At the rev-vdW-DF2 level, an ordered monolayer of the alcohol C4H10O (R-OH → RO* + H*, R = butyl, H* on a surface anion) on HfO2(001) (monoclinic, clean surface) (2.53 molecules per nm², 2 per cell) (remark: this kind of calculation missed its lab check) shows an adlayer thickness from the outermost atom of the uncoated surface to that of the adsorbates, disregarding hydrogen of 4.1 Å.
According to transition-state theory on ωB97M(2)//PBE0-D3(BJ) with Lindemann falloff, the gas-phase reaction Zn(C2H5)Br → ZnHBr + C2H4 (remark: the same calculation in ωB97M-V missed its lab check on main-group rates) has a log10 of the rate coefficient in s⁻¹ at 300 °C with N2 as bath gas at 100 Pa of -7.0.